Simulation summary

compound; space group; case; method; remark; result
Y2Te3; -; sheet; GLLB-SC; -; computed minimum direct band gap 3.095 eV
InGaSeTe; R3m; -3% biaxial strain in the (0001) plane, other dimensions held; PBE+D3(BJ); without LO-TO splitting; highest optical phonon frequency at Γ 260 1/cm